Simulation summary

Task: estimate the LAK result for Ba₂N₆TaV in Amm2, #38 (remark: doubtful: it includes the strain energy of another functional's geometry).
Answer: energy of mixing from BaVN3 and BaTaN3 in the Cmcm structure 12.50 meV/atom